Al5N2As3 (R3m, No. 160); r2SCAN+SOC; E_form -0.6 eV/atom
SnP (C2/m); PET-OMat-S (machine-learned potential) (remark: doubtful: it includes the strain energy of another functional's geometry); E_form 0.0 eV/atom
CaLaPdZn2 (Imm2, No. 44), -1.2% biaxial strain in the (100) plane; HSE06; cell volume per atom 23 Å³/atom
AgAl2AsSe2 (I-4m2); optB88-vdW; E_form -0.6 eV/atom
Li2AgPSeS3 (Cm, No. 8); PBEsol; E_form -0.7 eV/atom
HfVCN (Pmn21, No. 31); PET-MAD-S 1.6 (machine-learned potential); modulus of rigidity (Hill average) 106.9 GPa; aggregate Young's modulus Y (VRH) 279.2 GPa; Poisson's ratio from the Hill-averaged bulk and shear moduli 0.306; polycrystalline longitudinal sound velocity 6.281 km s⁻¹; isotropic aggregate V_S 3.321 km s⁻¹; θ_D from the mean sound velocity 497.9 K
FeAsTe (P21/c, No. 14); PBE0; lowest zone-centre optic mode frequency (negative when imaginary) 108.2 cm^-1
CaInGe (P63/mmc, No. 194); PBEsol; density of states within about 0.2 eV of the Fermi energy 0.441 states/eV per atom; isotropically averaged Drude plasma energy 4.983 eV; Drude plasma frequency for light polarized in the basal plane 5.045 eV; intraband plasma energy for polarisation parallel to the c axis 4.858 eV; ⟨ρλ⟩ (orientational average) 16.78 10⁻¹⁶ Ω m²; basal-plane ρλ 16.87 10⁻¹⁶ Ω m²